First-principles data

Within HSE06 on r²SCAN geometries, an In atom (bonded to 5 O; to 6 O without the defect; 2.23 Å from the defect) at an O vacancy (charge +2; the missing O was bonded to 1 In and 3 Zn; nearest metals Zn at 2.1 Å, In at 2.2 Å, Zn at 2.7 Å, Zn at 2.8 Å and Ga at 3.3 Å) in a-InGaZnO$_4$ at a low density of 5.53 g/cm³ (remark: such values missed their lab check, which had only other elements; a learned potential made the glass) is found to have an indium-115 quadrupolar coupling C_Q of -243 MHz.